First-principles data

Calculations on the (111) surface plane of ordered Hf$_{0.5}$Ti$_{0.5}$O$_2$ (P2/c) with r2SCAN yield a H$_2$ adsorption energy ΔE$_{ads}$ in the molecular state from r2SCAN of -0.21 eV.